First-principles data

gaseous PHMe, name: hydrido(methyl)phosphorus by binary-encounter-Bethe (BEB) theory on G0W0 levels//ωB97X-D3(BJ) (remark: not checked against measurements) → total electron-impact ionization cross section at 10 eV 0.124 Å², total electron-impact ionization cross section at 12 eV 0.603 Å², total electron-impact ionization cross section at 15 eV 1.55 Å², total electron-impact ionization cross section at 20 eV 3.39 Å², total electron-impact ionization cross section at 30 eV 5.83 Å², total electron-impact ionization cross section at 50 eV 7.44 Å²
gaseous LaCp2Br, name: bromobis(cyclopentadienyl)lanthanum by binary-encounter-Bethe (BEB) theory on Hartree-Fock orbitals with an ωB97M-V threshold (remark: not checked against measurements) → total electron-impact ionization cross section at 10 eV 0.754 Å², total electron-impact ionization cross section at 12 eV 3.07 Å², total electron-impact ionization cross section at 15 eV 6.56 Å², total electron-impact ionization cross section at 20 eV 12.9 Å², total electron-impact ionization cross section at 30 eV 21.7 Å², total electron-impact ionization cross section at 50 eV 29.0 Å²
gaseous Ir(acac)(CO)2, name: (acetylacetonato)dicarbonyliridium by binary-encounter-Bethe (BEB) theory on G0W0 levels//ωB97X-D3(BJ) (remark: not checked against measurements) → total electron-impact ionization cross section at 10 eV 0.643 Å², total electron-impact ionization cross section at 12 eV 1.99 Å², total electron-impact ionization cross section at 15 eV 4.34 Å², total electron-impact ionization cross section at 20 eV 9.94 Å², total electron-impact ionization cross section at 30 eV 18.6 Å², total electron-impact ionization cross section at 50 eV 26.2 Å²
gaseous SiF(SH), name: fluoro(sulfanyl)silicon by binary-encounter-Bethe (BEB) theory on G0W0 levels//ωB97X-D3(BJ) (remark: not checked against measurements) → total electron-impact ionization cross section at 10 eV 0.0422 Å², total electron-impact ionization cross section at 12 eV 0.587 Å², total electron-impact ionization cross section at 15 eV 1.61 Å², total electron-impact ionization cross section at 20 eV 3.51 Å², total electron-impact ionization cross section at 30 eV 6.10 Å², total electron-impact ionization cross section at 50 eV 8.00 Å²
gaseous GaH2(hmds), name: (bis(trimethylsilyl)amido)dihydridogallium by binary-encounter-Bethe (BEB) theory on G0W0 levels//ωB97X-D3(BJ) (remark: not checked against measurements) → total electron-impact ionization cross section at 10 eV 0.119 Å², total electron-impact ionization cross section at 12 eV 1.11 Å², total electron-impact ionization cross section at 15 eV 4.57 Å², total electron-impact ionization cross section at 20 eV 12.4 Å², total electron-impact ionization cross section at 30 eV 23.0 Å², total electron-impact ionization cross section at 50 eV 30.9 Å²
gaseous Sc(SiMe3)Cl2, name: dichloro(trimethylsilyl)scandium by binary-encounter-Bethe (BEB) theory on G0W0 levels//ωB97X-D3(BJ) (remark: not checked against measurements) → total electron-impact ionization cross section at 10 eV 0.374 Å², total electron-impact ionization cross section at 12 eV 1.11 Å², total electron-impact ionization cross section at 15 eV 4.33 Å², total electron-impact ionization cross section at 20 eV 10.4 Å², total electron-impact ionization cross section at 30 eV 18.1 Å², total electron-impact ionization cross section at 50 eV 23.7 Å²
gaseous RuBr2(CO)3, name: dibromotricarbonylruthenium by binary-encounter-Bethe (BEB) theory on Hartree-Fock orbitals with an ωB97M-V threshold (remark: not checked against measurements) → total electron-impact ionization cross section at 10 eV 0.133 Å²